1. AlH(CH3) adsorbed on Al-terminated RuAl(100) precovered with 2.5 Me-amd per nm², 1.61 nm² cell, Me-amd: N,N'-dimethylacetamidinate: rev-vdW-DF2 (remark: this method missed its lab check on clean surfaces) formation energy (against Al(s) and CH4(g)) 0.08 eV
2. single N atom adsorbed on Mo(110) with 1.7 preadsorbed C6H5CH2CH3 per nm², 1.75 nm² cell, PhEt: ethylbenzene: rev-vdW-DF2 (remark: this method missed its lab check on clean surfaces; the search may have missed a lower arrangement of the layer) formation energy (against NH3(g) and H2(g)) -1.04 eV